r²SCAN run on NiTe (R3m), (11-20) surface, 20.7 Å film finished: electronic density of states near the Fermi level (within about 0.2 eV) = 0.511 states/eV per atom
r2SCAN+rVV10 run on tetragonal CoPdP (P4/nmm, tetragonal), (100)-oriented surface, d_slab = 7.1 Å (remark: doubtful) finished: electronic density of states near the Fermi level (within about 0.2 eV) = 0.551 states/eV per atom
PBEsol run on tetragonal ordered Ba₂.₅Ca₀.₅Mg₂ (P4/mmm, tetragonal) finished: electronic density of states near the Fermi level (within about 0.2 eV) = 1.057 states/eV per atom, G_VRH = 11.00 GPa, polycrystalline Young's modulus (Hill) = 26.94 GPa, stiffness matrix element C11 = 25.20 GPa, stiffness matrix element C12 = 11.59 GPa, stiffness matrix element C13 = 12.78 GPa
PBEsol run on Sm2O3 (P-3m1), (0001) surface, 5.8 Å film finished: electronic density of states near the Fermi level (within about 0.2 eV) = 2.654 states/eV per atom, degree of spin polarisation around EF = 100 %, maximum local spin moment = 4.961 μB
PBEsol run on D019 Fe₃Ge (P6₃/mmc, hexagonal), (101̄1)-oriented surface, d_slab = 15.1 Å finished: electronic density of states near the Fermi level (within about 0.2 eV) = 0.830 states/eV per atom, degree of spin polarisation around EF = -24.18 %, maximum local spin moment = 2.432 μB
r²SCAN run on monoclinic Ca₂PtAu (P2₁/m, monoclinic), (110)-oriented surface, d_slab = 10.2 Å finished: electronic density of states near the Fermi level (within about 0.2 eV) = 0.362 states/eV per atom
HSE06+D3(BJ) run on tetragonal Ti₂SiAsTe₂ (P4̄m2, tetragonal), nanosheet, 2-layer stack finished: electronic density of states near the Fermi level (within about 0.2 eV) = 0.268 states/eV per atom
LDA run on trigonal Si₅C₃ (P3m1, trigonal) finished: electronic density of states near the Fermi level (within about 0.2 eV) = 0.185 states/eV per atom